Formula; Functional; Remark; Density of the insulating layer [g/cc]; High-frequency dielectric constant of the insulator
amorphous Nb0.7Ti0.3O2.35 on InGaAs2; DFT-r2SCAN; "a learned potential made the glass; this method failed its lab check"; 3.106; 3.547